wurtzite AlSb (space group P63mc) | DFT-HSE06 | calculated direct band gap: 1.486 eV [lab value: AlSb (F-43m): smallest direct gap 2.3 eV (300 K)]
BaGa₈Sr (space group C2/m), uniaxial strain ∥ [100]: +2%, transverse dimensions constant | SCAN | calculated bandgap: 0.00 eV